First-principles data

## the aqueous cleavage of the In-N bond of InCl2(H2O)-NHIn(OH)2(H2O) (a cluster model of InN) by H3PO4, 3 further explicit waters, etchant at 1 mol/L, a path on which the metal first binds the new group
ωB97M-V/SMD//B3LYP-D4 results
remark: this method missed its lab check; the metal has fewer neighbors than in many solids, so may react far more easily than its film; the metal may hold too few waters; ωB97M-V's barriers on metals are below measured ones; forms with a further bridge, which can be much lower, were left out
ΔG‡ at 25 °C (maximum rise in G from the reactants or any prior minimum): 71.9 kJ/mol
log10(k$_{Eyring}$/s⁻¹) per bond at 25 °C with 1 mol/L etchant: 0.2

## aqueous cleavage of the Si-O bond of SiF-O at a corner of the cube Si8O12, whose other corners bear H (a cluster model of SiO2) by water, microsolvated by 3 additional waters, in pure water, associative channel, not the lowest located
PBE0-D3(BJ)/SMD//B3LYP-D4 results
remark: this method missed its lab check
ΔG‡ at 25 °C (maximum rise in G from the reactants or any prior minimum): 65.5 kJ/mol

## neutral aqueous hydrolysis of Si(OSiH$_3$)$_2$(OH)–OH (a cluster mimicking SiO$_2$) at the Si–O bond, associative mechanism, in pure water, 3 extra water molecules treated explicitly
PBE0-D3(BJ)/SMD//B3LYP-D4 results
remark: this method missed its lab check
ΔG‡ at 25 °C (maximum rise in G from the reactants or any prior minimum): 85.6 kJ/mol
common logarithm of the transition-state theory (TST) rate per bond per second in pure water at 25 °C: -2.2

## breaking of the Si-Ge bond in a cluster model of SiGe, SiHF$_2$-GeH$_3$, on reaction with F⁻ in the aqueous phase, associative alternative to the lowest reaction path identified, at 1 M etchant with 3 more explicit waters
DLPNO-CCSD(T)/CBS//B3LYP-D4 plus ωB97M-V/SMD solvation results
remark: this method missed its lab check; rough, as a constrained structure stands in for a saddle; ωB97M-V's barriers for Ge and SiGe are far above those from measured etch rates
ΔG‡ at 25 °C (maximum rise in G from the reactants or any prior minimum): 41.1 kJ/mol

## the aqueous cleavage of the Si-O bond of Si(OH)3-OSi(OH)3 (a cluster model of SiO2) by H3PO4, 6 further explicit waters, etchant at 1 mol/L, associative path
ωB97M-V/SMD//B3LYP-D4 results
remark: this method missed its lab check
ΔG‡ at 25 °C (maximum rise in G from the reactants or any prior minimum): 68.6 kJ/mol
log10(k$_{Eyring}$/s⁻¹) per bond at 25 °C with 1 mol/L etchant: 0.8
log k$_2$ (Eyring, per bond, k$_2$ in M⁻¹ s⁻¹, 25 °C, infinite dilution): 0.8

## Si–O bond cleavage in Si(OH)$_3$-OAs(OH)$_2$ (a cluster model of As-doped oxide) by H$_2$PO$_4$⁻ in aqueous solution, associative alternative to the lowest reaction path identified, at 1 M etchant with 3 more explicit waters
ωB97M-V/C-PCM//B3LYP-D4 results
remark: this method missed its lab check
ΔG‡ at 25 °C (maximum rise in G from the reactants or any prior minimum): 59.6 kJ/mol

## Mo–O bond cleavage in MoO$_2$(OH)-OMoO$_2$OH (a cluster model of MoO$_3$) by HF in aqueous solution, with 2 extra explicit water molecules and 1 M etchant, route where the new group first attaches to the metal
LC-ωPBE-D3(BJ)/SMD//B3LYP-D4 results
remark: this method missed its lab check; the metal has fewer neighbors than in many solids, so may react far more easily than its film; the metal may hold too few waters; ωB97M-V's barriers on metals are below measured ones; forms with a further bridge, which can be much lower, were left out
ΔG‡ at 25 °C (maximum rise in G from the reactants or any prior minimum): 46.3 kJ/mol
log10(k$_{Eyring}$/s⁻¹) per bond at 25 °C with 1 mol/L etchant: 4.7

## Si-Cl hydrolysis of Si(SiH$_3$)$_3$-Cl by H2O (halogen-etched Si cluster model, aqueous), 1 M etchant, no further explicit water, direct path not via an adduct
DLPNO-CCSD(T)/CBS//B3LYP-D4 plus ωB97M-V/SMD solvation results
remark: this method missed its lab check
ΔG‡ at 25 °C (maximum rise in G from the reactants or any prior minimum): 114.4 kJ/mol
common logarithm of the transition-state theory (TST) rate per bond per second in pure water at 25 °C: -7.2

## aqueous cleavage of the Si-O bond of Si(OH)2-O in the ring Si(OH)2O(SiH2O)4 (a cluster model of SiO2) by HF with HCl, 3 additional explicit water molecules, 1 M preassociated etchant, alternative associative pathway, not the lowest path found
r2SCAN-D4/SMD//B3LYP-D4 results
remark: this method missed its lab check
ΔG‡ at 25 °C (maximum rise in G from the reactants or any prior minimum): 56.0 kJ/mol

## aqueous oxidation of the Si-H bond of SiH(CH3)2-H (a cluster model of hydrogen-rich SiC or SiCO) by H2O2, oxidation by a one-step mechanism, 1 mol dm⁻³ etchant, 3 explicit water molecules added
LC-ωPBE-D3(BJ)/SMD//B3LYP-D4 results
remark: this method missed its lab check
ΔG‡ at 25 °C (maximum rise in G from the reactants or any prior minimum): 166.1 kJ/mol
log10(k$_{Eyring}$/s⁻¹) per bond at 25 °C with 1 mol/L etchant: -16.3

## the aqueous cleavage of the B-O bond of B(OH)2-OSi(OH)3 (a cluster model of borosilicate glass) by water, 2 further explicit waters, in pure water, an alternative to the lowest path found, associative path
ωB97M-V/C-PCM//B3LYP-D4 results
remark: this method missed its lab check
ΔG‡ at 25 °C (maximum rise in G from the reactants or any prior minimum): 79.1 kJ/mol

## the aqueous cleavage of the Si-O bond of SiF3-OSiH3 (a cluster model of SiO2) by H3PO4, 1 further explicit water, etchant at 1 mol/L, associative path
PBE0-D3(BJ)/SMD//B3LYP-D4 results
remark: this method missed its lab check
ΔG‡ at 25 °C (maximum rise in G from the reactants or any prior minimum): 62.7 kJ/mol
log10(k$_{Eyring}$/s⁻¹) per bond at 25 °C with 1 mol/L etchant: 1.8

## acidic Si-O hydrolysis of SiF$_3$-OSn(OH)$_3$ (Sn silicate cluster) with H$_3$O⁺(aq), explicit solvation by 3 further H2O, 1 mol dm⁻³ etchant, by an associative mechanism
PBE0-D3(BJ)/SMD//B3LYP-D4 results
remark: this method missed its lab check; a structure keeps a stray imaginary mode; the metal has fewer neighbors than in many solids, so may react far more easily than its film; the metal may hold too few waters; forms with a further bridge, which can be much lower, were left out
ΔG‡ at 25 °C (maximum rise in G from the reactants or any prior minimum): 40.3 kJ/mol
log10(k$_{Eyring}$/s⁻¹) per bond at 25 °C with 1 mol/L etchant: 5.7

## the aqueous cleavage of the Hf-O bond of Hf(OSiH3)2(OH)-OSiH3 (a cluster model of a silicate of Hf) by HF with H3O⁺, 3 further explicit waters, etchant at 1 mol/L, its parts already together, a path on which the metal first binds the new group
ωB97M-V/C-PCM//B3LYP-D4 results
remark: this method missed its lab check; the metal has fewer neighbors than in many solids, so may react far more easily than its film; the metal may hold too few waters; ωB97M-V's barriers on metals are below measured ones; forms with a further bridge, which can be much lower, were left out
overall free-energy barrier ΔG‡ (25 °C, largest climb from the reactants or any earlier minimum, even an off-pathway one): 29.9 kJ/mol
decadic logarithm of the Eyring–Polanyi rate per bond in s⁻¹ at 25 °C with the pre-formed etchant complex at 1 mol dm⁻³: 7.5

## splitting of the Si–Si linkage in SiH$_2$(OH)-SiH$_3$ (a molecular model of silicon) by the combined action of HF and H$_3$O⁺ in water, 3 more waters included explicitly, 1 mol dm⁻³ etchant with its components already associated, proceeds associatively
PBE0-D3(BJ)/SMD//B3LYP-D4 results
remark: this method missed its lab check
ΔG‡ at 25 °C (maximum rise in G from the reactants or any prior minimum): 106.1 kJ/mol
decadic logarithm of the Eyring–Polanyi rate per bond in s⁻¹ at 25 °C with the pre-formed etchant complex at 1 mol dm⁻³: -5.8

## aqueous cleavage of the Si-O bond of Si(OH)3-OSO2OH (a cluster model of SiO2 in sulfuric acid) by water (helped by NH3), explicit solvation by 3 further H2O, 1 mol dm⁻³ etchant, by an associative mechanism
LC-ωPBE-D3(BJ)/SMD//B3LYP-D4 results
remark: this method missed its lab check
ΔG‡ at 25 °C (maximum rise in G from the reactants or any prior minimum): 32.6 kJ/mol
log10(k$_{Eyring}$/s⁻¹) per bond at 25 °C with 1 mol/L etchant: 7.1

## SiF$_3$-NHSi(NH$_2$)$_3$ + HF reaction in water (Si–N bond breaking, silicon nitride cluster model), explicit solvation by 3 further H2O, 1 mol dm⁻³ etchant, by an associative mechanism
r2SCAN-D4/SMD//B3LYP-D4 results
remark: this method missed its lab check; another path, with a much lower barrier, may be taken instead; ωB97M-V's Si-N barriers are far below those from measured etch rates
ΔG‡ at 25 °C (maximum rise in G from the reactants or any prior minimum): 34.8 kJ/mol
log10(k$_{Eyring}$/s⁻¹) per bond at 25 °C with 1 mol/L etchant: 6.7

## Si-N bond-breaking reaction in wet etching of silicon nitride (modeled as a Si(NHSiH$_3$)F$_2$-NHSiH$_3$ cluster) by aqueous OH⁻ with N(CH$_3$)$_4$⁺, 3 more waters included explicitly, 1 mol dm⁻³ etchant with its components already associated, proceeds associatively
ωB97M-V/C-PCM//B3LYP-D4 results
remark: this method missed its lab check; ωB97M-V's Si-N barriers are far below those from measured etch rates
ΔG‡ at 25 °C (maximum rise in G from the reactants or any prior minimum): 54.2 kJ/mol
decadic logarithm of the Eyring–Polanyi rate per bond in s⁻¹ at 25 °C with the pre-formed etchant complex at 1 mol dm⁻³: 3.3

## Cd–S bond cleavage in Cd(OH)(H$_2$O)$_2$-SH (a cluster model of CdS) by HF in aqueous solution, microsolvated by 3 extra waters, 1 mol/L etchant, direct reaction without forming an adduct, not the most favorable path found
r2SCAN-D4/SMD//B3LYP-D4 results
remark: this method missed its lab check; the metal has fewer neighbors than in many solids, so may react far more easily than its film; the metal may hold too few waters; ωB97M-V's barriers on metals are below measured ones
ΔG‡ at 25 °C (maximum rise in G from the reactants or any prior minimum): 65.1 kJ/mol

## the aqueous oxidation of the Ge-H bond of GeH(SiH3)2-H (a cluster model of SiGe) by peracetic acid with HF, 3 further explicit waters, etchant at 1 mol/L, its parts already together, one-step oxidation
ωB97M-V/C-PCM//B3LYP-D4 results
remark: this method missed its lab check; B3LYP-D4 and ωB97M-V disagree, so the saddle may be misplaced; probably too high, as this functional overestimates saddles with a long O-O bond; ωB97M-V's barriers for Ge and SiGe are far above those from measured etch rates
ΔG‡ at 25 °C (maximum rise in G from the reactants or any prior minimum): 134.4 kJ/mol
decadic logarithm of the Eyring–Polanyi rate per bond in s⁻¹ at 25 °C with the pre-formed etchant complex at 1 mol dm⁻³: -10.8

## NH$_3$-assisted hydrolysis of the Si–Ge bond in the SiGe cluster model Si(OH)$_3$-GeH$_3$ in aqueous solution, explicit solvation by 3 further H2O, 1 mol dm⁻³ etchant, by an associative mechanism
ωB97M-V/SMD//B3LYP-D4 results
remark: this method missed its lab check; ωB97M-V's barriers for Ge and SiGe are far above those from measured etch rates
ΔG‡ at 25 °C (maximum rise in G from the reactants or any prior minimum): 58.2 kJ/mol
log10(k$_{Eyring}$/s⁻¹) per bond at 25 °C with 1 mol/L etchant: 2.6
log k$_2$ (Eyring, per bond, k$_2$ in M⁻¹ s⁻¹, 25 °C, infinite dilution): 2.6

## Ge–O bond cleavage in Ge(OH)F$_2$-OSiH$_3$ (a cluster model of SiGe oxide) by aqueous OH⁻, explicit solvation by 3 further H2O, 1 mol dm⁻³ etchant, by an associative mechanism
LC-ωPBE-D3(BJ)/SMD//B3LYP-D4 results
remark: this method missed its lab check
ΔG‡ at 25 °C (maximum rise in G from the reactants or any prior minimum): 55.0 kJ/mol
log10(k$_{Eyring}$/s⁻¹) per bond at 25 °C with 1 mol/L etchant: 3.2

## aqueous-phase Ge–Ge cleavage reaction of GeH$_2$(GeH$_3$)-GeH$_3$ (a cluster model for Ge) with F⁻, 1 further explicit water, etchant at 1 mol/L, an alternative to the lowest path found, direct path with no adduct
ωB97M-V/C-PCM//B3LYP-D4 results
remark: this method missed its lab check; rough, as a constrained structure stands in for a saddle; with so few waters the barrier may be far off; ωB97M-V's barriers for Ge and SiGe are far above those from measured etch rates
ΔG‡ at 25 °C (maximum rise in G from the reactants or any prior minimum): 113.2 kJ/mol

## SiH$_2$(GeH$_3$)-GeH$_3$ + H$_2$O$_2$ reaction in water (Si–Ge bond oxidation, cluster model of SiGe), 1 extra explicit H2O, etchant concentration 1 mol/L, one-step oxidative route
DLPNO-CCSD(T)/CBS//B3LYP-D4 plus ωB97M-V/SMD solvation results
remark: this method missed its lab check; ωB97M-V's barriers for Ge and SiGe are far above those from measured etch rates
ΔG‡ at 25 °C (maximum rise in G from the reactants or any prior minimum): 151.1 kJ/mol
log10(k$_{Eyring}$/s⁻¹) per bond at 25 °C with 1 mol/L etchant: -13.7

## the aqueous cleavage of the Si-O bond of Si(CH3)3-OH (a cluster model of a low-k organosilicate) by OH⁻, 3 further explicit waters, etchant at 1 mol/L, associative path
DLPNO-CCSD(T)/CBS//B3LYP-D4 plus ωB97M-V/SMD solvation results
remark: this method missed its lab check
ΔG‡ at 25 °C (maximum rise in G from the reactants or any prior minimum): 79.0 kJ/mol
log10(k$_{Eyring}$/s⁻¹) per bond at 25 °C with 1 mol/L etchant: -1.0

## Zn–S bond cleavage in Zn(OH)(H$_2$O)$_2$-SH (a cluster model of ZnS) by HBr in aqueous solution, microsolvated by 3 additional H2O, c(preassociated etchant) = 1 mol/L, direct path without an adduct
LC-ωPBE-D3(BJ)/SMD//B3LYP-D4 results
remark: this method missed its lab check; the metal has fewer neighbors than in many solids, so may react far more easily than its film; the metal may hold too few waters; ωB97M-V's barriers on metals are below measured ones
overall free-energy barrier ΔG‡ (25 °C, largest climb from the reactants or any earlier minimum, even an off-pathway one): 67.8 kJ/mol
decadic logarithm of the Eyring–Polanyi rate per bond in s⁻¹ at 25 °C with the pre-formed etchant complex at 1 mol dm⁻³: 0.9

## the aqueous cleavage of the Si-O bond of SiF-O at a corner of the prism Si6O9, on the edge between its two triangles, whose other corners bear H (a cluster model of SiO2) by water, 3 further explicit waters, in pure water, an alternative to the lowest path found, associative path
ωB97M-V/SMD//B3LYP-D4 results
remark: this method missed its lab check
ΔG‡ at 25 °C (maximum rise in G from the reactants or any prior minimum): 62.5 kJ/mol

## aqueous H$_2$O$_2$ with HF oxidizing the Si-Si bond of the Si native-oxide model cluster SiH(OSiH$_3$)$_2$-SiH$_3$, one-step oxidation mechanism, with 3 additional explicit waters, etchant as a preformed complex at 1 M
PBE0-D3(BJ)/SMD//B3LYP-D4 results
remark: this method missed its lab check
ΔG‡ at 25 °C (maximum rise in G from the reactants or any prior minimum): 95.3 kJ/mol
decadic logarithm of the Eyring–Polanyi rate per bond in s⁻¹ at 25 °C with the pre-formed etchant complex at 1 mol dm⁻³: -3.9

## aqueous cleavage of the Si-H bond of SiH-H on an edge of a ten-atom cage cut from silicon and capped with H, as on a (100) face (a cluster model of silicon) by OH⁻ with N(CH3)4⁺, 3 additional explicit water molecules, 1 M preassociated etchant, alternative associative pathway, not the lowest path found
PBE0-D3(BJ)/SMD//B3LYP-D4 results
remark: this method missed its lab check
ΔG‡ at 25 °C (maximum rise in G from the reactants or any prior minimum): 53.4 kJ/mol

## Al(OH)$_2$(H$_2$O)-NH$_2$ + Br$_2$ reaction in water (Al–N bond oxidation, cluster model of AlN), reactants plus 3 explicit H2O, etchant conc. 1 M, multistep oxidative route
ωB97M-V/SMD//B3LYP-D4 results
remark: this method missed its lab check; the metal has fewer neighbors than in many solids, so may react far more easily than its film; the metal may hold too few waters; ωB97M-V's barriers on metals are below measured ones
ΔG‡ at 25 °C (maximum rise in G from the reactants or any prior minimum): 99.3 kJ/mol
log10(k$_{Eyring}$/s⁻¹) per bond at 25 °C with 1 mol/L etchant: -4.6

## etch reaction of SiH(SiH$_3$)(OH)-SiH$_3$ with NH$_4$⁺/F⁻ (silicon cluster model, Si-Si bond breaking, aqueous), 3 additional explicit water molecules, 1 M preassociated etchant, alternative associative pathway, not the lowest path found
ωB97M-V/SMD//B3LYP-D4 results
remark: this method missed its lab check
ΔG‡ at 25 °C (maximum rise in G from the reactants or any prior minimum): 62.7 kJ/mol

## AlCl₂(H₂O)–NH₂ + H2O (aqueous Al–N cleavage, AlN cluster model), neat H₂O, hydrolytic route, 3 added explicit H₂O
PBE0-D3(BJ)/SMD//B3LYP-D4 results
remark: this method missed its lab check; the metal has fewer neighbors than in many solids, so may react far more easily than its film; the metal may hold too few waters; ωB97M-V's barriers on metals are below measured ones
ΔG‡ at 25 °C (maximum rise in G from the reactants or any prior minimum): 32.2 kJ/mol
common logarithm of the transition-state theory (TST) rate per bond per second in pure water at 25 °C: 7.1